Calculated properties

## hydroxylated α-Al2O3(0001), with 15.3 bridging OH per nm², band of the symmetric Si-O stretch of O bonded to C and Si (mixed with the skeletal bend at Si bonded to C and three O; the higher in wavenumber of 2 such; one mode per cell) at the reacting site after the step O-H* + SiPh(OMe)3 → O-SiPh(OMe)2* + MeOH, 1.4 nm² cell
DFT (PBEsol) results
remark: not checked against measurements; the product may have lower forms
out-of-plane IR intensity per cell: 2.3 km/mol

## 4H-SiC, complex of a Sc substitutional on Si and a C interstitial (Sc_Si–C_i), at the k site of the Si sublattice, magnetization 1 μB (charge state 0) and 0 μB (charge state -1), metastable geometry in charge state -1
HSE06 hybrid DFT results
mass-weighted displacement ΔQ between charge states 0 and -1: 1.11 amu^½ Å
largest atomic displacement between the 0 and -1 charge states: 0.10 angstrom

## individual Bi atom on an uncovered RuAl(110) substrate, prior to any reaction with the substrate
r2SCAN+rVV10 results
remark: this method missed its lab check; the program warned about an electronic state; the slab's magnetism may be an artefact
−E_ads, relative to the free atom (positive for stable adsorption): 3.87 eV

## hydroxylated anatase TiO2(001) surface (4.7 terminal OH/nm²), N atom (bonded to 2 H and N, and to Ti of the surface; one of 2 alike) of intact adsorbed N2H4, at a coverage of 0.78/nm²
PBEsol ΔSCF on r2SCAN+rVV10 geometries results
remark: the real surface's full reconstruction is left out
N 1s BE (vs. E_vac of the adsorbate-free surface, one-point calibration to experiment): 406.57 eV

## alpha-quartz SiO2 (space group P3221), N on O's site next to Sn on Si's site, in its lowest form at each charge
r2SCAN meta-GGA results
remark: not checked against measurements
relaxation volume at charge -1, Fermi level at the top of the valence band: 18.9 Å^3
relaxation volume for q = -1, E_F at the CBM: 4.0 Å^3
gradient of formation energy against tensile biaxial strain, (001) plane, charge -1, p-type limit (E_F at VBM): -91 meV/%
rate of change of the formation energy with uniaxial-stress tensile strain along [100], q = -1, Fermi energy at the valence band edge, lowest value over orientations: -68 meV/%
max. dE_f/dε over orientations (uniaxial stress ∥ [100], tensile ε > 0, q = -1, E_F = E_VBM): 3 meV/%

## tungsten (110) surface, bare before adsorption, with 7.1 × 10¹⁴ Br atoms/cm² adsorbed, removal of one surface atom as WBr5(g), periodic surface cell, 0.85 nm² in area
rev-vdW-DF2//r2SCAN+rVV10 results
remark: not checked against measurements; an upper bound
ΔE_removal at the most favorable site found, with any ligands drawn from the surface: 10.79 eV

## a shorted capacitor of wurtzite ZnO (0001) between C-ended TaC(111) electrodes, 8 cation planes thick, rock-salt TaC strained to fit the film, abrupt single-domain model, at the interface that the polarization points toward
r2SCAN+rVV10 results
remark: not checked against measurements
number of contacts per unit area between film Zn and electrode C atoms: 11.1 per nm²
minimum Zn(film)–C(electrode) interatomic distance d_min: 2.03 angstrom
mean contact distance between the film's zinc and the electrode's carbon atoms: 2.03 angstrom
number of contacts per unit area between film Zn and electrode Ta atoms: 22.2 per nm²
minimum Zn(film)–Ta(electrode) interatomic distance d_min: 3.48 angstrom
mean contact distance between the film's zinc and the electrode's tantalum atoms: 3.49 angstrom

## amorphous Ga2O3, O atom (bonded to 3 Ga; 2.76 Å from the defect) at an O vacancy holding one H (charge -1; as H on metal; the missing O was bonded to 3 Ga; nearest metals Ga at 1.7 Å, Ga at 1.9 Å, Ga at 2.1 Å, Ga at 3.1 Å and Ga at 3.3 Å)
LAK on r2SCAN geometries results
remark: such values missed their lab check; a learned potential made the glass; metals trap two of the electrons; includes a lasting rearrangement of the glass
C_Q(¹⁷O): 4.06 MHz

## non-crystalline In-Ga oxide of metal composition In:Ga = 1:2, O atom (bonded to 1 In and 2 Ga; 2.77 Å from the defect) at an O vacancy (charge +2; the missing O was bonded to 1 In and 3 Ga; nearest metals Ga at 1.8 Å, Ga at 2.3 Å, In at 2.8 Å, Ga at 3.2 Å and Ga at 3.5 Å)
r2SCAN meta-GGA results
remark: such values missed their lab check; a learned potential made the glass
C_Q(¹⁷O): 5.84 MHz
electric-field-gradient (EFG) asymmetry η: 0.33

## oxidative addition reaction RuCl2(CO)2 + CH4 → RuH(CH3)Cl2(CO)2 in the gas phase
CCSD(T)//ωB97X-D3(BJ) results
remark: the same calculation in ωB97M-V missed its lab check on activation energies; a lower saddle may exist; its basis overbinds saddles with such heavy atoms, so the barrier is probably too low
298 K enthalpy of the transition structure for elementary step 1 of 2 on the singlet PES relative to infinitely separated reactants: 12.9 kJ/mol

## CoSi2 (space group Fm-3m, cubic), one excess Cu atom, occupying a Co site after displacing its Co atom
r2SCAN meta-GGA results
remark: not checked against measurements
ΔE_f relative to the most stable Cu site (Co-rich limit set by E_f = 0 for a native defect): 0.14 eV
ΔE_f relative to the most stable Cu site (Si-rich limit set by E_f = 0 for a native defect): 1.08 eV
relative formation energy of Cu (most stable site = 0) at chemical potentials midway between the two limits: 0.61 eV

## amorphous In-Ga-Zn oxide (In:Ga:Zn = 2:1:3), H atom (neighbours Ga at 1.65 Å (which has 4 O), In at 1.93 Å (5 O); nearest O at 2.41 and 2.42 Å) at interstitial H (charge -1; as H on metal; nearest metals Ga at 1.6 Å, In at 1.9 Å, Zn at 2.7 Å, Zn at 3.0 Å and Ga at 3.2 Å)
LAK on r2SCAN geometries results
remark: such values missed their lab check, which had only other elements; a learned potential made the glass; usually not the lowest form at this charge
²H C_Q: 0.077 MHz
electric-field-gradient (EFG) asymmetry η: 0.20

## Sn-substituted Pca2₁ Hf0.5Zr0.5O2, 6.25% of cation sites, (111) film under +2% biaxial strain, one quasirandom Hf15Zr15Sn2O64 supercell, lowest of the unconstrained polarization-reversal paths found, 32 f.u. reversed
HSE06 on r2SCAN+rVV10 geometries results
remark: not checked against measurements
energy barrier for polarization reversal: 39.9 meV per formula unit

## surface step Si3H8* + I* → SiH3SiH2SiH2* + HI* on the Mo/Si-terminated (110) surface of tetragonal MoSi2
RPBE//rev-vdW-DF2 results
remark: an adsorbate has partly split
reaction barrier referenced to the separately adsorbed reactants: 1.20 eV

## zinc-blende GaP (space group F-43m), O on P's site next to Te on P's site, charge +1, spin 1/2, about C1 symmetry, nucleus: Ga with 3 P at 2.36 to 2.37 Å, with the most spin
r2SCAN on HSE06 geometries results
remark: this charge is never the stable one
Voronoi spin population of the atom: 0.381 electrons

## non-crystalline In-Ga oxide of metal composition In:Ga = 1:1, O atom (bonded to 3 Ga at 1.89 to 2.01 Å), quenched structure 5, no defects
HSE06 on r2SCAN geometries results
remark: such values missed their lab check; a learned potential made the glass
C_Q(¹⁷O): 4.70 MHz